Task: estimate the DFT-r2SCAN result for Ca₃Mg₂Ni₁₃ [No. 166].
Answer: formation energy -0.1 eV/atom

Task: estimate the DFT-r2SCAN result for La₂Cu₃Sn [No. 69].
Answer: formation energy -0.4 eV/atom

Q: What does DFT-r2SCAN give for ScRhCuIn [No. 216]?
A: The formation energy is -0.6 eV/atom.

Q: What does r²SCAN+rVV10 give for AgTa₂S₄ [No. 156]?
A: The formation energy is -1.0 eV/atom.